* VWTe4, isolated sheet: PBEsol magnetic moment per atom 0.09 Bohr magnetons per atom
* thiospinel CuV2S4, ε_biax = -1% in the (110) plane: PBEsol magnetic moment per atom 0.37 Bohr magnetons per atom